Simulation summary

* BaTaNbO6 [Cm]: r²SCAN E_form -3.15 eV atom⁻¹
* Rb3AlH6 [Fm-3m]: PET-OMat-S (machine-learned potential) (remark: without LO-TO splitting) top zone-centre optical mode 1513 1/cm
* ScAl5N6 [P3m1], -1.5% (0001) biaxial strain: GGA-PBEsol cell volume per atom 10.8 Å³/atom
* Zr2GaSb3 [P-4m2]: HISS (remark: without LO-TO splitting) top zone-centre optical mode 210 1/cm
* Au3AsSe4 [P-43m]: GGA-PBEsol cell volume per atom 21.0 Å³/atom
* La2NiGe3 [Pmm2]: r2SCAN+rVV10 cell volume per atom 22.0 Å³/atom
* chalcopyrite BeGeAs2: GGA-PBEsol elastic stiffness c33 129.7 GPa, elastic stiffness c44 64.90 GPa, Poisson's ratio (Voigt–Reuss–Hill average) 0.214, polycrystalline longitudinal elastic wave velocity v_l 5.470 km s⁻¹, transverse elastic wave velocity in the polycrystal 3.299 km s⁻¹, θ_D from elastic constants 402.5 K
* ScRhNiGa [F-43m]: HISS lowest q = 0 optical phonon frequency ν_opt (minus sign if imaginary) 145.2 1/cm
* CrFePd8Au2 [Fmmm]: GGA-PBEsol (remark: not the ground state) near-Fermi-level density of states (DOS, window half-width ≈ 0.4 eV) 1.059 states/eV per atom, spin polarization near the Fermi level 8.58 %, Voigt–Reuss–Hill shear modulus 53.63 GPa, polycrystalline Young's modulus (Hill) 146.8 GPa, highest zone-center phonon frequency of the computed cell 226.4 1/cm, largest on-site spin moment 3.270 μ_B
* MgIn2S4 [I-42m], lattice parameters set to MgIn2Se4 values: r²SCAN static dielectric constant 8.4
* ordered K0.4Li0.6I [C2/m]: MACE-MPA-0+D3(BJ) (machine-learned potential) E_form -1.59 eV atom⁻¹
* Cs3K3BrCl2I3 [Cm]: DFT-LDA m_e* 0.34 m_0